Computed values

(110) V$_{3}$N$_{2}$ surface (#31)
functional: PBEsol
work function: 3.7 eV

Sr-hardystonite (ZnSr$_{2}$Si$_{2}$O$_{7}$)
functional: r2SCAN
Debye mean of the sound speeds: 3.78 km/s
highest sound speed in any direction: 6.60 km/s
lowest sound speed in any direction: 3.23 km/s
acoustic impedance of a polycrystal: 25.7 MRayl
least lattice thermal conductivity at 300 K by Cahill's model: 1.07 W/(m K)